Simulation summary

According to r2SCAN meta-GGA, IrY<sub>6</sub>O<sub>12</sub> (space group #148) has a hydrostatic pressure coefficient of the energy gap of -2.4 meV/GPa, a calculated V(dE_g/dV) of 0.37 eV, a calculated dE_g^dir/d ln V of 0.45 eV, a volume dependence of the magnetic moment, ∂ln m/∂ln V of 0.08 and a hydrostatic bulk modulus of 155 GPa.